V3Nb3Ge2Si (space group P-62m) (spins ferromagnetic) was studied in OFR2, where its density of states within about 0.4 eV of the Fermi energy equals 0.562 states/eV per atom, its spin polarisation in the vicinity of the Fermi level equals -8.90 % and its highest spin moment of any atom equals 1.232 Bohr magnetons.

Within BLYP, Sc8Au6InSn (space group C2/m) is found to have a calculated E_gap of 0.00 eV.

Ba2CuSi2O7 (space group P-421m, no. 113) was studied in PBEsol+U, where its highest spin moment of any atom equals 0.783 Bohr magnetons.

Pt3Pd5 (space group I-4m2, no. 119) was studied in PET-OMat-S (machine-learned potential) (remark: without LO-TO splitting), where its highest phonon wavenumber at q = 0 (without LO–TO splitting) equals 208 cm⁻¹.

Within revTPSS, Sc4BAs2 (space group I4/mmm) is found to have an E_form of -0.88 eV/atom.

YPdAl5 (space group P4/mmm, no. 123) (-1% uniaxial strain along [100]) was studied in r2SCAN, where its V/N equals 18.1 Å³/atom.

Within HSE12, tin(II) selenide (SnSe) (space group Pm-3m, no. 221) is found to have a density of states within about 0.2 eV of the Fermi energy of 0.337 states/eV per atom.

CdSn4Se5 (space group I4/m, no. 87) was studied in HSE06, where its calculated E_gap equals 0.23 eV.

Within PBEsol, Cu2AlBS4 (space group Aem2, no. 39) (remark: doubtful) is found to have an orientationally averaged effective hole mass (harmonic average) of 0.777 m_0.

Within PET-MAD-S 1.6 (machine-learned potential), Pd2AuMg (space group P42/mmc, no. 131) (+1% uniaxial strain along [110]) is found to have a V/N of 16.1 Å³/atom.

Within PBEsol, Cd4SeSTe2 (space group Aem2) is found to have an E_form of -0.47 eV/atom.

Pb2ZnHgTe4 (space group Cmmm) was studied in r2SCAN, where its V/N equals 32.2 Å³/atom.

Within WC, ordered Hf0.5Zr0.5Mn2 (space group F-43m, no. 216) (spins tetrahedral) is found to have a calculated E_gap of 0.00 eV.

Within vdW-DF-C09, C7H6N4Se (space group P-1, no. 2) (remark: doubtful: it includes the strain energy of another functional's geometry) is found to have an E_form of 0.16 eV/atom.

molybdenum mononitride (MoN) (space group P63/mmc, no. 194) (+2.4% uniaxial strain along [1-100], other dimensions held) was studied in PBEsol, where its density of states within about 0.2 eV of the Fermi energy equals 0.395 states/eV per atom, its strain energy per atom equals 10.90 meV per atom and its uniaxial stress σ (positive in tension) equals 14.44 GPa.

Within HISS, Ni7PtSn8 (space group P-3m1) (-0.75% uniaxial strain along [1-100]) is found to have a calculated E_gap of 0.00 eV.

Co2AgS4 (space group Fd-3m) was studied in TM (remark: doubtful: it includes the strain energy of another functional's geometry), where its E_form equals -0.39 eV/atom.

Within MACE-MPA-0+D3(BJ) (machine-learned potential), TiW2O8 (space group P-3m1, no. 164) is found to have a modulus of rigidity (Hill average) of 11.46 GPa, a polycrystalline Young's modulus (Hill) of 32.12 GPa, an elastic stiffness constant C11 of 118.3 GPa, an elastic stiffness constant C12 of 74.27 GPa, an elastic stiffness constant C13 of 29.80 GPa and an elastic stiffness constant C33 of 52.89 GPa.

Cs2AuRhF6 (space group Fm-3m) was studied in r2SCAN, where its median optical transition energy equals 6.112 eV.

Within MACE-MPA-0 (machine-learned potential), SrYAgSe3 (space group Cmcm, no. 63) (+0.5% biaxial strain in the (100) plane) is found to have a strain energy per atom of 0.326 meV per atom and an average in-plane normal stress (+ tensile, − compressive) of 0.397 GPa.

MgAs2O6 (space group P-421m) was studied in r2SCAN (remark: doubtful: two programs disagree under PBEsol), where its E_form equals -1.63 eV/atom.

Within HSE06, Nb7Mo (space group P4/mmm, no. 123) (+1.5% biaxial strain in the (110) plane) is found to have a V/N of 17.6 Å³/atom.

Within BEEF-vdW, SrAuGe3 (space group I4mm, no. 107) is found to have an E_form of -0.35 eV/atom.

Within PET-OMat-S (machine-learned potential), β-molybdenum digermanide (-2.4% biaxial strain in the (100) plane) is found to have a strain energy per atom of 19.11 meV per atom and an average in-plane normal stress (+ tensile, − compressive) of -8.774 GPa.

In2GaSe2S (space group P3m1) (+1.2% shear strain between [1-100] and [0001]) was studied in r2SCAN+D3(BJ), where its mean nearest-neighbour distance equals 2.543 Å, its shortest Ga nearest-neighbour distance equals 2.496 Å and its distance from Ga to its farthest first-shell neighbor equals 2.618 Å.

Within PET-OMAD-S (machine-learned potential), tungsten mononitride (WN) (space group P63mc, no. 186) is found to have an E_form of -0.24 eV/atom. Measurements on WN (δ, WC-type, P-6m2) find a formation enthalpy of -24.5 kJ/mol (298 K).

Within r2SCAN, Hf2VSi2 (space group P4/mbm, no. 127) is found to have a density of states within about 0.2 eV of the Fermi energy of 0.448 states/eV per atom.

RhNiCu3Al5 (space group P4mm, no. 99) was studied in MACE-MPA-0 (machine-learned potential), where its V/N equals 12.9 Å³/atom.

Within LDA, Br3F (space group Cmc21, no. 36) is found to have a V/N of 23.6 Å³/atom.

germyl chloride (GeH3Cl) (space group Cmc21, no. 36) (+1% biaxial strain in the (001) plane) was studied in HSE06+BSE, where its E_b (lowest direct exciton) equals 1.586 eV, its excitation energy of the lowest-lying bright excitonic state equals 4.709 eV and its index of refraction at 589 nm (excitons included) equals 1.777.

Within BEEF-vdW, PdPbBr6 (space group R-3m) is found to have an E_form of -0.65 eV/atom.

Within SG4, SrLaZn2Si2 (space group P-3m1) (+1.5% biaxial strain in the (0001) plane) is found to have a density of states within about 0.2 eV of the Fermi energy of 0.428 states/eV per atom, a strain energy per atom of 4.451 meV per atom and an average in-plane normal stress (+ tensile, − compressive) of 2.190 GPa.